DFT results

We ran HISS on a ruthenium atom occupying a zinc lattice site in wurtzite ZnO (P6_3mc, hexagonal) (μ_tot(q = +2) = 0 μB, μ_tot(q = +1) = 1 μB, q = +1 in a metastable atomic configuration) (remark: a lower electronic state was found; from an extrapolated curve; such barriers missed their lab check, and real ones can be far lower) and found that its classical electron capture barrier at charge +2 from the configuration coordinate diagram is 0.00 eV.